With r2SCAN+rVV10, we obtain for the etch step (*O)SiCl3 + HCl(g) → *OH + SiCl4(g) (HCl breaking the last Si-O back bond; once the site has reacted with 1 HCl) on SiO2(0001) (α-quartz, 9.7 geminal SiOH/nm²) (simulation cell of 1.44 nm²) a final-state length of the newly formed O–H bond of 0.98 angstrom.